## amorphous InGaZnO4, O atom (neighbours Ga at 1.85 Å (which has 3 O), In at 2.07 Å (6 O), In at 2.08 Å (5 O); 2.69 Å from the defect) at an O vacancy holding one H (charge +1; as H on metal; the missing O was bonded to 2 Ga and 1 Zn; nearest metals Ga at 1.8 Å, Zn at 2.0 Å, Ga at 2.8 Å, In at 2.9 Å and In at 3.4 Å)
r2SCAN results
remark: such values missed their lab check; a learned potential made the glass; includes a lasting rearrangement of the glass
¹⁷O quadrupole coupling C_Q (eQV_zz/h): 5.01 MHz
EFG tensor asymmetry: 0.21